{"compound": "BiITe", "space_group": "Pnma, #62", "method": "r2SCAN+rVV10", "crystal density [g cm⁻³]": 6.92, "energy relative to competing phases [meV atom⁻¹]": 34, "E_coh [eV atom⁻¹]": 2.54, "experiment": "BiITe (P3m1): density 6.91 g/cm³ (experimental density)"}
{"compound": "HfSbTi2", "space_group": "Cmcm, #63", "method": "r²SCAN", "magnetization M [μ_B/atom]": 0.00}
{"compound": "AuCaP2Zn2", "space_group": "P6_3/mmc, #194", "system": "wavelength: 633, thickness: 10", "method": "GGA-PBEsol", "lowest of the three principal plasma energies [eV]": 2.13, "width of the transparency window above the lowest plasmon [eV]": 0.36, "optical reflectance for 633 nm light [%]": 39, "−ε1/ε2 at 633 nm": 0.00, "L* colour parameter": 72, "color coordinate a*": -3}
{"compound": "Ag2MgPd", "space_group": "P4/mmm, #123", "method": "GGA-PBEsol", "magnetization M [μ_B/atom]": 0.00}
{"compound": "CdCu2Zr(211)", "space_group": "Fm-3m, #225", "method": "r²SCAN", "surface energy σ [J/m^2]": 1.75}
{"compound": "Ca2Cu", "space_group": "Pnma, #62", "method": "r²SCAN", "spectral width of the hyperbolic region [eV]": 0.00, "CIELAB chroma C*ab": 10, "L* colour parameter": 88, "color coordinate a*": -2, "CIE 1976 colour parameter b*": 10, "lowest of the three principal plasma energies [eV]": 3.25}
{"compound": "Mg2CdMoO6", "space_group": "R3", "system": "gap: HSE06, wavelength: 589, thickness: 500", "method": "r2SCAN with independent particles and HSE06's gap, at long wavelengths", "static refractive index in the independent-particle approximation": 2.24, "independent-particle birefringence Δn in the long-wavelength limit": 0.022}
{"compound": "FMg", "space_group": "P4/nmm, #129", "method": "r²SCAN", "ρ(300 K) for 8 nm × 8 nm wire from r2SCAN [μΩ-cm]": 17.5}